Simulation summary

## ZnIn₂SnO₆ (space group R3)
DFT-r2SCAN results
mass per unit volume: 7.02 g/cm³
formation energy ΔE_cp relative to the most competing phases: 40 meV atom⁻¹
cohesive energy: 4.40 eV per atom

## Cu₄HfTe₄ (space group I-42m)
r2SCAN+rVV10 results
mass per unit volume: 7.18 g/cm³
formation energy ΔE_cp relative to the most competing phases: 51 meV atom⁻¹
cohesive energy: 4.02 eV per atom

## BaAu₄Ga₄ (space group P4₂/nmc)
DFT-r2SCAN results
mass per unit volume: 10.66 g/cm³
formation energy ΔE_cp relative to the most competing phases: 4 meV atom⁻¹
cohesive energy: 3.47 eV per atom
DOS at E_F: 0.40 per eV per atom

## Fe₅Al₂Si (space group I4/mmm)
DFT-r2SCAN results
mass per unit volume: 6.32 g/cm³
formation energy ΔE_cp relative to the most competing phases: 85 meV atom⁻¹
cohesive energy: 4.56 eV per atom
DOS at E_F: 0.50 per eV per atom